DFT results

L11 NiCu (R-3m) (uniaxially strained by -2.4% along [1-100], zero transverse strain) was studied in GGA-PBEsol, where its density of states within about 0.2 eV of the Fermi energy equals 0.817 states/eV per atom, its average band velocity magnitude at E_F equals 3.614 10⁵ m/s, its energy difference ΔE with respect to the unstrained lattice equals 7.465 meV atom⁻¹ and its σ (uniaxial, tension positive) equals -9.606 GPa.